Computed values

compound & symmetry & case & theory & remark & result \\
\hline
indium gallium zinc oxide (InGaZnO$_{4}$) & P2/m, #10 & silicon–silicon defect pair (Si$_{Ga}$–Si$_{Ga}$), Ga and Zn ordered in rows, charge +2, Ci but nearly C2h symmetry, local vibrational mode: the 5th highest of 8 & r2SCAN meta-GGA & its lab check passed, but had no case like this & harmonic wavenumber 846 cm-1; harmonic wavenumber (³⁰Si in place of ²⁸Si at both of the defect's Si) 837 cm-1 \\
wurtzite gallium(III) nitride & - & nickel on the gallium site, 1×10^20 uncharged defects per cm³, each with 3 unpaired electrons, mean over directions & HSE06 (partly with r²SCAN force constants) + T-matrix and Boltzmann transport & the same calculation in r2SCAN missed its lab check; leaves out scattering by the defect's spin or reorientation & lattice thermal conductivity at 300 K (free paths limited by boundaries to 20 nm) 20.8 W/(m K); lattice thermal conductivity at 300 K (free paths limited by boundaries to 100 nm) 57.6 W/(m K); lattice thermal conductivity at 300 K (free paths limited by boundaries to 1000 nm) 133 W/(m K) \\
the gas-phase dissociative electron attachment e⁻ + GeMe2I2 → GeMeI2⁻ + CH3 & - & - & r²SCAN-D4//ωB97X-D3(BJ) & not checked against measurements & thermochemical threshold energy at 0 K -0.06 eV \\
gas-phase dissociative ionization e⁻ + In(acac)3 → In(acac)2 + acac⁺ (rearranged) + 2 e⁻ & - & acac: acetylacetonato & B2GP-PLYP-D3(BJ)//ωB97X-D3(BJ) & not checked against measurements & thermochemical threshold energy at 0 K 12.32 eV \\
PF$_{2}$* dissociation to PF* + F* on the CoSi(100) surface exposing both Co and Si & - & - & r²SCAN+rVV10//rev-vdW-DF2 & the same calculation in rev-vdW-DF2 missed its lab check; the slab's lower magnetic state isn't used & activation barrier from the adsorbed reactant 0.58 eV \\
gaseous Si(SiH3)F3⁻ & - & doublet, anion of: trifluoro(silyl)silane & ωB97X-D3(BJ) & the ion is at best metastable & Hirshfeld charge on the central Si atom 0.21 e; Hirshfeld charge on the silyl ligand -0.40 e; least positive Hirshfeld charge on one F atom -0.29 e; most positive Hirshfeld charge on one F atom -0.26 e; Hirshfeld spin population on the central Si atom 0.42; Hirshfeld spin population on the silyl ligand 0.48 \\
gas-phase dissociative ionization e⁻ + CHF=CH → CHF + CH⁺ + 2 e⁻ & - & parent molecule: 2-fluorovinyl radical & PBE0-D3(BJ)//ωB97X-D3(BJ) & not checked against measurements & thermochemical threshold energy at 0 K 17.76 eV \\
gaseous CF3CH2OCF2CHF2 & - & name: 1,1,2,2-tetrafluoroethyl 2,2,2-trifluoroethyl ether & ωB97M-V//ωB97X-D3(BJ) & - & vertical ionization energy 12.48 eV; adiabatic ionization energy 11.06 eV \\